Calculated properties

formula & case & method & remark & result \\
\hline
clean NiSi(010) slab (Miller indices referred to the Pnma cell with b shortest) & C atom (in C2H5; bonded to 2 H and C, and to Si of the surface; one of 2 alike) of reacted GaEt3 (split into C2H5Ga (on Ni) and 2 × C2H5 (on Si)), coverage = 0.89/nm2 & PBEsol ΔSCF on r2SCAN+rVV10 geometries & its lab check passed, but had no case like this; the thin slab distorts; the surface is metastable, as it has a lower form; other products may be lower & core-level C 1s binding energy (from the Fermi level, calibrated to one measured line) 283.83 eV \\
clean GaAs(110) & C atom (in C2H6N; bonded to 3 H and N; one of 2 alike) of the adsorbed product of the step SiMe3(NMe2) → SiMe3* + NMe2*, coverage = 0.74/nm2 & r2SCAN ΔSCF on r2SCAN+rVV10 geometries & its lab check passed, but had no case like this; the product may have lower forms & core-level C 1s binding energy (from the vacuum level of the adsorbate-free surface, calibrated to one measured line) 289.73 eV \\